Calculated properties

## TiN(100) (clean surface), reaction RuCp2 → C10H9Ru* + H* (by C-H scission, with the H going to the surface's N; RuCp2 = bis(cyclopentadienyl)ruthenium) at a full inhibitor layer of pyridine (bound by pyridine → C5H4N* + ½ H2; 4.5 per nm²), less one molecule per cell,, 1.78 nm² supercell
rev-vdW-DF2//r2SCAN+rVV10 results
remark: not checked against measurements; a higher saddle may lie on the way; an unconfirmed saddle; other bonds change too; the inhibitors move aside, over an unknown barrier
transition-state energy relative to the separated reactants: 1.77 eV
activation energy from the adsorbed state: 2.27 eV
increase in TS energy caused by the inhibitor, relative to the uninhibited surface, each at its best site: 1.35 eV

## 2H-MoSe2, fluorine dopant on a selenium site (FSe)
r2SCAN+rVV10 with HSE06 band edges results
remark: a charge may not be stable; this method missed its lab check
charge-state transition level (-1/0) referenced to the VBM: 1.39 eV
charge-state transition level (-1/0) under the CBM: 0.01 eV

## InAl7N8 (Cm), arsenic interstitial (As(i)), chemically ordered alloy
DD-RSH-CAM results
remark: a lower state may be missing; this method missed its lab check
lowest stable charge state: -1 e

## indium gallium oxide (amorphous, 3 In per 1 Ga), In atom (bonded to 6 O; 3.54 Å from the defect) at an O vacancy (charge 0; the missing O was bonded to 1 In and 2 Ga; nearest metals Ga at 2.0 Å, In at 2.0 Å, Ga at 2.7 Å, Ga at 3.2 Å and In at 3.5 Å)
DFT-r2SCAN results
remark: such values missed their lab check, which had only other elements; a learned potential made the glass
¹¹⁵In C_Q: 188 MHz
EFG tensor asymmetry: 0.59

## 3L WS2/MoS2/WS2 (AbA BcB CaC, bottom → top), registry given bottom first, anions in caps, strained to a shared lattice constant a
HSE06 on r2SCAN+rVV10 geometries results
remark: not checked against measurements
proportion of the conduction-band-edge state localised in layer 2 from the bottom: 100 %
proportion of the conduction-band-edge state localised in layer 3 from the bottom: 0.00 %

## layer of Cl adatoms on the (110) surface of RhAl with mixed Al-Rh termination, surface cell area 1.01 nm²
rev-vdW-DF2 results
remark: not checked against measurements; the surface itself rearranges
average formation energy per adsorbate with respect to Cl2 gas, 9.9 adsorbates/nm²: -1.71 eV

## (2×1) Si(100) with Cl on every dimer atom, one each, etch step (*Si)2(*SiCl)GeCl + HCl(g) → (*Si)(*SiCl)GeCl2 + *SiH (HCl breaking the Ge-Si back bond; Ge in place of the reacting Si atom), 1.18 nm² surface cell
rev-vdW-DF2//r2SCAN+rVV10 results
remark: not checked against measurements
adsorption energy before reaction (negative if bound): -0.16 eV
E(product) − E(separated reactants): 0.43 eV

## isolated neutral C–Rb diatomic system, energetically most favorable electronic state identified
scalar-relativistic r2SCAN results
highest occupied one-electron energy level at an internuclear separation of 1.5 Å: -3.20 eV
highest occupied one-electron energy level at an internuclear separation of 1.6 Å: -3.03 eV
highest occupied one-electron energy level at an internuclear separation of 1.8 Å: -2.74 eV
highest occupied one-electron energy level at an internuclear separation of 2 Å: -3.05 eV
highest occupied one-electron energy level at an internuclear separation of 2.2 Å: -3.23 eV